Within r2SCAN, Al2Cs2SSe3 in Pm is found to have a mass per unit volume of 3.247 g cm⁻³, an average nearest-neighbour interatomic distance of 2.647 Å, a cell length a of 7.511 Å, a unit-cell parameter b of 6.035 Å, a c-axis length of 7.577 Å and a conventional-cell β of 118.8 °.

Ti6Ga2C in Fm-3m was studied in PBEsol, where its mass per unit volume equals 5.478 g cm⁻³, its average nearest-neighbour interatomic distance equals 2.246 Å and its average nearest-neighbor distance at the 6-coordinate C site equals 2.069 Å.

Within r2SCAN, Ti4GaGe in P4/mmm is found to have a mass per unit volume of 5.764 g cm⁻³, an average nearest-neighbour interatomic distance of 2.739 Å, a cell length a of 3.283 Å, a c-axis length of 8.924 Å and an average nearest-neighbor distance at the 14-coordinate Ti site of 2.941 Å.

LiTlHfF6 in P312 was studied in r2SCAN, where its mass per unit volume equals 5.479 g cm⁻³, its average nearest-neighbour interatomic distance equals 2.098 Å, its cell length a equals 5.395 Å, its c-axis length equals 6.057 Å and its average nearest-neighbor distance at the 6-coordinate Hf site equals 2.004 Å.

Within r2SCAN, SrCu4In in F-43m is found to have a mass per unit volume of 7.635 g cm⁻³, an average nearest-neighbour interatomic distance of 2.724 Å, a cell length a of 7.351 Å and an average nearest-neighbor distance at the 16-coordinate Sr site of 3.084 Å.

Within r2SCAN, Ba2O6SeZn in Fm-3m (-1.2% biaxial strain in the (001) plane) is found to have a mass per unit volume of 6.780 g cm⁻³, an average nearest-neighbour interatomic distance of 2.052 Å, a shortest Ba–X distance (X in the first shell) of 2.794 Å, a first-shell Ba bond distance (max.) of 2.833 Å and a lattice strain Δd/d0 of the (001) planes of 1.885 %.

Within HSE06, BrCl3K2O2Os in Fmm2 is found to have a mass per unit volume of 3.458 g cm⁻³, an average nearest-neighbour interatomic distance of 2.396 Å, a cell length a of 8.927 Å, a unit-cell parameter b of 10.38 Å, a c-axis length of 10.09 Å and a ⟨dNN⟩ for Cl of 2.390 Å.

Cd3N2 in P-3m1 was studied in r2SCAN, where its mass per unit volume equals 8.018 g cm⁻³, its average nearest-neighbour interatomic distance equals 2.323 Å, its cell length a equals 3.684 Å, its c-axis length equals 6.436 Å and its average distance from the Cd site to the atoms in its nearest-neighbour shell equals 2.413 Å. When Cd3N2 (Ia-3) is measured, the density is 7.67 g/cm³.

Within r2SCAN, AlAuZr in P-6m2 is found to have a mass per unit volume of 9.439 g cm⁻³, an average nearest-neighbour interatomic distance of 2.710 Å and an average nearest-neighbor distance at the 3-coordinate Al site of 2.552 Å.

Hf4Se3Te in C2 was studied in r2SCAN, where its mass per unit volume equals 10.95 g cm⁻³, its average nearest-neighbour interatomic distance equals 2.730 Å, its cell length a equals 5.112 Å, its unit-cell parameter b equals 12.52 Å, its c-axis length equals 5.111 Å and its conventional-cell β equals 90.26 °.

BeS4Te2Zn5 in P3m1 was studied in r2SCAN, where its mass per unit volume equals 4.635 g cm⁻³, its average nearest-neighbour interatomic distance equals 2.360 Å, its cell length a equals 3.931 Å, its c-axis length equals 19.26 Å and its average nearest-neighbor distance at the 4-coordinate Be site equals 2.422 Å.

O8Si3Sn in P-4 was studied in HSE06, where its mass per unit volume equals 2.753 g cm⁻³, its average nearest-neighbour interatomic distance equals 1.642 Å, its cell length a equals 5.065 Å, its c-axis length equals 7.782 Å and its average nearest-neighbor distance at the 4-coordinate Sn site equals 1.911 Å.